First-principles data

1. polar orthorhombic (Pca21) ZrO2 with Ge on 9.38% of the cation sites, stress-free, one quasi-random Zr29Ge3O64 cell: r2SCAN (remark: not checked against measurements; the polar phase is strongly distorted) theoretical electronic band gap (counting any defect levels) 4.47 eV
2. rutile-structured TiO2 with 1 magnesium substituted for titanium and 1 missing oxygen atom per 8 formula units, film orientation: (101), in-plane lattice: clamped to SnO2, space group: P1, configuration: lowest in energy found: DD-PBE0 on r²SCAN+rVV10 geometries (remark: not checked against measurements; for one orientation of the dopants) theoretical electronic band gap 3.80 eV
3. tetragonal polymorph of ZrO2 (P42/nmc) with germanium replacing 12.5% of the host cations, relaxed lattice parameters and positions (zero stress), one Zr28Ge4O64 SQS, no configurational averaging: HSE06 (remark: not checked against measurements; the tetragonal cell is distorted, and is tetragonal only on average) theoretical electronic band gap (counting any defect levels) 5.48 eV
4. layered hexagonal phase of AlN with a scandium cation fraction of 25%, constrained to stay flat, film constrained in plane to the (0001) net of the wurtzite phase, equibiaxial strain +1%, alloy modeled by one Al36Sc12N48 SQS: PBEsol (remark: the same calculation in HSE06 missed its lab check) theoretical electronic band gap (counting any defect levels) 1.60 eV
5. wurtzite ZnO with Be on 25% of the cation sites, stress-free, one quasi-random Zn36Be12O48 cell: HSE06 (remark: this method missed its lab check) theoretical electronic band gap (counting any defect levels) 3.38 eV
6. Ga/F co-doped SrHfO3 perovskite (1 Ga replacing Hf and 1 F replacing O per 8 f.u.), most favorable arrangement found, P1 symmetry, no external stress: DD-PBE0 on r²SCAN+rVV10 geometries (remark: not checked against measurements) theoretical electronic band gap 6.40 eV
7. HfO2 in the tetragonal P42/nmc structure with Mg replacing 6.25% of the cations, charge-balanced by vacancies on 3.12% of the O sites, ε_xx = ε_yy = 0% referred to the polar phase's (111) plane, this phase's own lowest-energy orientation, one SQS realization, Hf30Mg2O62: HSE06 on r²SCAN+rVV10 geometries (remark: not checked against measurements; the tetragonal cell is distorted, and is tetragonal only on average) theoretical electronic band gap (counting any defect levels) 6.02 eV
8. ZrO2 (polar orthorhombic Pca2₁) doped with Ca on 3.12% of the cation sublattice and charge-balanced by vacancies on 1.56% of O sites, (111) film, biaxial strain ε = +1%, one quasi-random cation arrangement in a Zr31CaO63 cell: HSE06 on r²SCAN+rVV10 geometries (remark: not checked against measurements) theoretical electronic band gap (counting any defect levels) 5.01 eV
9. perovskite CaTiO3 with 4 Hf for Ti in 8 formula units, one quasi-random cell, stress-free, space group P1: DD-PBE0 on r²SCAN+rVV10 geometries (remark: not checked against measurements) theoretical electronic band gap 4.80 eV
10. non-polar orthorhombic (Pbcn) HfO2 with Sr on 6.25% of the cation sites and compensating vacancies on 3.12% of the O sites, with the dopants filling adjacent cation planes in turn, normal to the polar phase's b axis, Hf30Sr2O62 cell at its equilibrium lattice parameters: r2SCAN (remark: not checked against measurements) theoretical electronic band gap (counting any defect levels) 4.05 eV
11. zb-Al0.83Sc0.17N:Lu with Lu on 16.7% of cation sites, relaxed lattice parameters and positions (zero stress), one Al32Sc8Lu8N48 SQS, no configurational averaging: HSE06 on r²SCAN+rVV10 geometries (remark: this method missed its lab check) theoretical electronic band gap (counting any defect levels) 3.92 eV
12. monoclinic (P21/c) Hf0.5Zr0.5O2 with Si on 6.25% of the cation sites, clamped to the polar phase's (001) plane at -3% biaxial strain, in its own lowest orientation, one quasi-random Hf15Zr15Si2O64 cell: HSE06 on r²SCAN+rVV10 geometries (remark: not checked against measurements; the monoclinic phase is strongly distorted) theoretical electronic band gap (counting any defect levels) 5.78 eV
13. R-type WSe2 homobilayer with AbA BcB stacking, ε_xx = ε_yy = -2%, atomic planes listed from the bottom, A/B/C for anions and a/b/c for cations: HSE06 on r²SCAN+rVV10 geometries (remark: not checked against measurements) theoretical electronic band gap 1.90 eV
14. rock salt AlN with In on 8.33% of the cation sites, stress-free, one quasi-random Al44In4N48 cell: HSE06 on r²SCAN+rVV10 geometries (remark: this method missed its lab check) theoretical electronic band gap (counting any defect levels) 5.46 eV
15. Hf0.5Zr0.5O2 in the tetragonal P42/nmc structure with Lu replacing 6.25% of the cations, charge-balanced by vacancies on 1.56% of the O sites, ε_xx = ε_yy = 0% referred to the polar phase's (001) plane, this phase's own lowest-energy orientation, one SQS realization, Hf15Zr15Lu2O63: HSE06 on r²SCAN+rVV10 geometries (remark: not checked against measurements; the tetragonal cell is distorted, and is tetragonal only on average) theoretical electronic band gap (counting any defect levels) 5.76 eV
16. HfO2 (polar orthorhombic Pca2₁) doped with Ca on 3.12% of the cation sublattice and charge-balanced by vacancies on 1.56% of O sites, (001) film, biaxial strain ε = -1%, one quasi-random cation arrangement in a Hf31CaO63 cell: HSE06 on r²SCAN+rVV10 geometries (remark: not checked against measurements) theoretical electronic band gap (counting any defect levels) 5.23 eV